amorphous HfO2 with a surface F density of 6.7 nm⁻², tricarbonyl(trimethylenemethane)ruthenium adsorbed, cell footprint 1.19 nm², gas pressure set to 10 Pa by transition-state theory on HSE06-D3(BJ)//r²SCAN+rVV10 (remark: not checked against measurements; one patch of a glass that a learned potential made; the slab has a lower form) -> log10 of the equilibrium fractional coverage by the intact molecule, ignoring reactions (250 °C) -3.6